Computed values

## PdGeO3 (No. 12)
r²SCAN+rVV10 results
average O-site bond length (first coordination sphere): 1.909 angstrom